a vacuum-separated HfO2 (101) slab containing 5 cation planes and constructed from the tetragonal structure (space group P42/nmc) (Miller indices refer to a 3.6 × 3.6 × 5.2 Å cell, 1 O per 45 Å² cell on each surface replaced by 2 F each) was studied in PBEsol on r2SCAN+rVV10 geometries (remark: not checked against measurements), where its energy of the crystal that it was cut from relative to the bulk monoclinic (P21/c) phase equals 134.8 meV per cation.
Within one-shot HSE06 on r2SCAN+rVV10 orbitals and geometries, a vacuum-separated Hf0.5Zr0.5O2 (001) slab containing 6 cation planes and constructed from the tetragonal structure (space group P42/nmc) (Miller indices referred to a 3.6 × 3.6 × 5.2 Å cell, alternating Hf and Zr planes, 2 H2O adsorbed per 26 Å² cell on each surface) (remark: not checked against measurements) is found to have an energy of the crystal that it was cut from relative to the bulk monoclinic (P21/c) phase of 125.5 meV per cation.
a free-standing (011) film of 8 cation layers cut from polar orthorhombic (Pca21) ZrO2 (polar axis c, with 3 × (O replaced by 2 F) on each face per 38 Å² cell) was studied in LDA on r2SCAN+rVV10 geometries (remark: not checked against measurements), where its energy of the crystal that it was cut from relative to the bulk monoclinic (P21/c) phase equals 40.1 meV per cation and its vacuum level at the polarization's positive face minus that at its negative face equals -1.58 eV.